Calculated properties

## kesterite-type Cu₂ZnGeS₄
r²SCAN results
remark: signs depend on the cell's orientation
nonlinear optical coefficient d14: -36.4 pm/V
nonlinear optical coefficient d31: -24.2 pm/V

## Ag₃Cu₃P₂S₈ (P1, No. 1)
r²SCAN results
remark: signs depend on the cell's orientation
nonlinear optical coefficient d22: 5.31 pm/V
nonlinear optical coefficient d16: -2.18 pm/V
nonlinear optical coefficient d33: 1.95 pm/V
nonlinear optical coefficient d14: 0.43 pm/V

## CaGeSe₂ (Pm, No. 6)
r²SCAN results
remark: signs depend on the cell's orientation
nonlinear optical coefficient d12: 509 pm/V
nonlinear optical coefficient d33: -139 pm/V
nonlinear optical coefficient d11: 111 pm/V
nonlinear optical coefficient d31: 7.48 pm/V
nonlinear optical coefficient d32: 5.53 pm/V
nonlinear optical coefficient d13: -2.58 pm/V

## CsBiNb₂O₇ (Pmc2₁, No. 26)
r²SCAN results
remark: signs depend on the cell's orientation
nonlinear optical coefficient d33: -8.65 pm/V
nonlinear optical coefficient d32: -1.60 pm/V
nonlinear optical coefficient d31: 0.07 pm/V

## TiNb(PO4)3 (R3c)
r²SCAN results
remark: signs depend on the cell's orientation
nonlinear optical coefficient d33: -0.75 pm/V
nonlinear optical coefficient d22: 0.10 pm/V
nonlinear optical coefficient d31: -0.03 pm/V

## BaS₃O₉ (P2₁, No. 4)
r²SCAN results
remark: signs depend on the cell's orientation
nonlinear optical coefficient d22: -1.66 pm/V
nonlinear optical coefficient d23: 0.73 pm/V
nonlinear optical coefficient d16: -0.66 pm/V
nonlinear optical coefficient d14: 0.01 pm/V

## Sr₃GeSe₄ (Pmm2, No. 25)
r²SCAN results
remark: signs depend on the cell's orientation
nonlinear optical coefficient d31: -130 pm/V
nonlinear optical coefficient d33: -44.8 pm/V
nonlinear optical coefficient d32: -6.60 pm/V

## MgCd2S3 (Cmc21)
r²SCAN results
remark: signs depend on the cell's orientation
nonlinear optical coefficient d33: 8.25 pm/V
nonlinear optical coefficient d32: -4.37 pm/V
nonlinear optical coefficient d31: -3.93 pm/V